{"formula": "monoclinic ZrO2", "sg": "P21/c", "case": "Cu on Zr's site, charge +1, spin 1, about C1 symmetry, nucleus: Zr with 7 O at 2.07 to 2.19 Å, 4.46 Å from the atom with the most spin", "xc": "HSE", "remark": "hardly checked against measurements for such a metal; a lower, rearranged state exists; the isotropic part is numerically unsure by about 3 MHz; the isotropic part lacks core polarization", "smallest-magnitude principal value of the ⁹¹Zr hyperfine tensor [MHz]": 6.72, "⁹¹Zr hyperfine interaction tensor eigenvalue of second-largest magnitude [MHz]": 7.29, "⁹¹Zr principal hyperfine coupling constant of largest magnitude [MHz]": 7.64}